DFT results

| crystal | space group | functional | shear sound speed (polycrystalline) [km s⁻¹] | Debye temperature (elastic) [K] |
|---|---|---|---|---|
| monoclinic Ta2Zr4SiC4 | No. 12 | MACE-MPA-0 (machine-learned potential) | 3.483 | 473.8 |
| triclinic SnCd2SeS3 | No. 1 | PET-OMAD-S (machine-learned potential) | 1.783 | 200.8 |
| monoclinic RuFeP2 | No. 5 | DFT (PBEsol) | 2.895 | 419.9 |
| Ca4Rh4SnSi2GeN4 | Pm | PET-OMAD-S (machine-learned potential) | 2.724 | 358.7 |
| orthorhombic Ga6Pd2Ni2Ca | No. 38 | PET-OMat-S (machine-learned potential) | 1.953 | 258.3 |
| monoclinic Pd8VTi3 | No. 12 | SevenNet-0 (machine-learned potential) | 1.915 | 260.1 |
| tetragonal Sn2ScZr5 | No. 139 | PET-MAD-S 1.6 (machine-learned potential) | 2.350 | 278.8 |
| NbCoC2 | P4/mmm | hybrid DFT (HSE06) | 4.850 | 748.4 |
| orthorhombic AlGaBaSeS3 | No. 39 | DFT (r2SCAN) | 2.291 | 253.4 |
| monoclinic HfZnMgO4 | No. 8 | MACE-MPA-0 (machine-learned potential) | 2.996 | 423.2 |
| monoclinic Ga6Cd3ZnLi2Ba3 | No. 5 | PET-OMAD-S (machine-learned potential) | 1.719 | 199.9 |
| triclinic NiCoSc10 | No. 2 | SevenNet-0 (machine-learned potential) | 1.935 | 233.9 |
| tetragonal GaIn5Cu2P4S4 | No. 121 | PET-OMAD-S (machine-learned potential) | 2.434 | 288.1 |
| Sr4SbBr5 | C2/m | DFT (PBEsol) | 1.492 | 147.7 |
| orthorhombic Mo2V3NbSi2 | No. 25 | DFT (r2SCAN) | 4.092 | 561.9 |
| monoclinic GaAl5P2As4 | No. 5 | DFT (PBEsol) | 2.827 | 363.7 |